Computed values

r²SCAN predicts that Ba6S5Te in C2/m, monoclinic (+4.5% shear strain between [001] and [010]) has a static dielectric constant of 14.4.
GGA-PBEsol gives AlRhF6 in R-3 (+3% uniaxial strain along [1-100]) a static dielectric constant of 5.3.
r²SCAN gives MgCd2HgS4 in I-42m, tetragonal (-1% biaxial strain in the (001) plane) a static dielectric constant of 10.1.
r²SCAN predicts that Ga3AlPAs3 in Pmm2, orthorhombic (+1.5% biaxial strain in the (001) plane, other dimensions held) has a static dielectric constant of 12.6.
r²SCAN predicts that Ge2SnS2Se in P3m1 (remark: doubtful: it relaxed to a cell whose proportions differ from the given one's by over 8%) has a static dielectric constant of 34.0.
r²SCAN predicts that Rb2MgCdF6 in Fm-3m, cubic (+1.5% biaxial strain in the (001) plane) has a static dielectric constant of 7.4.
GGA-PBEsol predicts that Ca4TeSF4 in C2/m, monoclinic (on the lattice of Ca4SeSF4) has a static dielectric constant of 10.0.
r2SCAN+D3(BJ) predicts that Sr4SSe3 in P4/mmm has a static dielectric constant of 10.4.